DFT results

| crystal | symmetry | system | theory | remark | ω_max(Γ) [1/cm] |
|---|---|---|---|---|---|
| trigonal HfZr₂SnC₄ | P3m1, trigonal | - | DFT (PBEsol) | without LO-TO splitting | 663 |
| rhombohedral Ti₃S₅Se | R3, rhombohedral | - | HSE06+D3(BJ) | without LO-TO splitting | 407 |
| tetragonal ZrTiAg | P4/nmm, tetragonal | - | hybrid DFT (HSE06) | without LO-TO splitting | 303 |
| tetragonal UNI | P4/nmm, tetragonal | - | vdW-DF2 | without LO-TO splitting | 525 |
| orthorhombic Y₂Au₂Ga | Cmmm, orthorhombic | - | DFT (r2SCAN) | without LO-TO splitting | 174 |
| CaReF6 | R-3 | -2% biaxial strain in the (11-20) plane | PET-OMat-S (machine-learned potential) | without LO-TO splitting | 629 |
| monoclinic YWN₃ | P2₁/m, monoclinic | - | DFT (PBEsol) | without LO-TO splitting | 944 |
| cubic Mg₂AuAg | Fm3̄m, cubic | - | DFT (PBEsol) | without LO-TO splitting | 258 |